{"formula": "Ba4Ga8Ge15", "sg": "I-42m", "case": "(312) surface", "xc": "r2SCAN meta-GGA", "remark": "may be polar", "surface formation energy [J/m²]": 0.96}
{"formula": "Sr2Cu2ZrSe5", "sg": "C2/m, monoclinic", "case": "(31-1) surface plane", "xc": "r2SCAN meta-GGA", "surface formation energy [J/m²]": 0.38}
{"formula": "Li3AsO4", "sg": "Pmn21", "case": "(230) surface", "xc": "r2SCAN+rVV10", "surface formation energy [J/m²]": 0.69}
{"formula": "Nb2B3", "sg": "Cmcm", "case": "(131) surface", "xc": "r2SCAN meta-GGA", "surface formation energy [J/m²]": 2.56}
{"formula": "NiPd2Te2", "sg": "C2", "case": "(001) surface, no spin", "xc": "r2SCAN meta-GGA", "surface formation energy [J/m²]": 0.53}
{"formula": "TlInSe2 (thallium indium diselenide)", "sg": "R-3m, rhombohedral", "case": "(0001) surface plane", "xc": "r2SCAN+rVV10", "remark": "may be polar", "surface formation energy [J/m²]": 0.62}
{"formula": "ZnGa2SnN4", "sg": "Pmn21, orthorhombic", "case": "(001) surface plane", "xc": "r2SCAN meta-GGA", "remark": "may be polar", "surface formation energy [J/m²]": 1.87}
{"formula": "K5PS", "sg": "P63/mmc, hexagonal", "case": "(0001) surface plane", "xc": "r2SCAN+rVV10", "surface formation energy [J/m²]": 0.26}
{"formula": "Ni8Cr2O11", "sg": "P-1", "case": "(1-11) surface", "xc": "r2SCAN+U", "surface formation energy [J/m²]": 1.77}
{"formula": "Cs2AuN3", "sg": "P4/mbm, tetragonal", "case": "(100) surface plane", "xc": "r2SCAN+rVV10", "surface formation energy [J/m²]": 0.27}
{"formula": "Sc5AsSe4", "sg": "Immm, orthorhombic", "case": "(010) surface plane", "xc": "r2SCAN meta-GGA", "surface formation energy [J/m²]": 0.54}
{"formula": "Mg10Ni3O16", "sg": "C2/m, monoclinic", "case": "(010) surface plane, spin-unpolarized", "xc": "r2SCAN meta-GGA", "surface formation energy [J/m²]": 1.29}
{"formula": "PdAsO4", "sg": "P2/m, monoclinic", "case": "(10-2) surface plane", "xc": "r2SCAN meta-GGA", "surface formation energy [J/m²]": 0.62}
{"formula": "UTaC2", "sg": "P63/mmc, hexagonal", "case": "(10-11) surface plane", "xc": "r2SCAN meta-GGA", "surface formation energy [J/m²]": 2.34}
{"formula": "Zr4GaPb2N2", "sg": "P3m1, trigonal", "case": "(0001) surface plane", "xc": "r2SCAN meta-GGA", "surface formation energy [J/m²]": 0.11}
{"formula": "MgNiGe2O6", "sg": "C2/c, monoclinic", "case": "(010) surface plane", "xc": "r2SCAN meta-GGA", "surface formation energy [J/m²]": 1.04}
{"formula": "Ac2O2Te", "sg": "I4/mmm", "case": "(103) surface", "xc": "r2SCAN+rVV10", "surface formation energy [J/m²]": 0.82}
{"formula": "BaTaO3", "sg": "Pm-3m, cubic", "case": "(310) surface plane", "xc": "r2SCAN meta-GGA", "surface formation energy [J/m²]": 1.25}
{"formula": "GdBi17Te17Se18S", "sg": "P1, triclinic", "case": "(100) surface plane", "xc": "r2SCAN+rVV10", "remark": "may be polar", "surface formation energy [J/m²]": 0.37}
{"formula": "Al3MoO6", "sg": "R3", "case": "(2-1-13) surface", "xc": "r2SCAN+U", "surface formation energy [J/m²]": 1.83}
{"formula": "HfSe2Cl2", "sg": "C2/m, monoclinic", "case": "(111) surface plane", "xc": "r2SCAN+rVV10", "surface formation energy [J/m²]": 0.25}
{"formula": "SnCN2", "sg": "R-3m", "case": "(10-11) surface", "xc": "r2SCAN+rVV10", "remark": "perhaps lowered by a distortion", "surface formation energy [J/m²]": 0.02}
{"formula": "Ir5Pt2", "sg": "R-3m, rhombohedral", "case": "(0001) surface plane", "xc": "r2SCAN meta-GGA", "surface formation energy [J/m²]": 1.48}
{"formula": "NaLiSc2Te4", "sg": "P-3m1, trigonal", "case": "(0001) surface plane", "xc": "r2SCAN+rVV10", "remark": "may be polar", "surface formation energy [J/m²]": 0.91}